WMoIrAl (space group Pmmm, #47); HSE06 (remark: doubtful: it includes the strain energy of another functional's geometry); formation energy -0.3 eV per atom
Lu2AlSi2 (space group Immm), on the lattice of Hf2AlSi2; r2SCAN; phonon-limited resistivity at 300 K 14 μΩ cm